DFT results

Formula & Symmetry & Theory & Formation energy [eV/atom] \\
\hline
YIr3B2 & P6/mmm & DFT-r2SCAN & -0.76 \\